Simulation summary

InGaZnO4 in the amorphous state, O atom (bonded to 1 In, 1 Ga and 1 Zn; 1.87 Å from the defect) at interstitial H (charge -1; as a hydroxyl; nearest metals Ga at 2.4 Å, In at 2.6 Å, Ga at 2.7 Å, Zn at 2.8 Å and In at 3.3 Å) by r²SCAN (remark: such values missed their lab check; a learned potential made the glass; it may ionize in a larger cell; metals trap two of the electrons, and in HSE06 such forms are almost never as stable as charge +1) => quadrupole coupling C_Q of ¹⁷O 3.94 MHz, field-gradient asymmetry η 0.80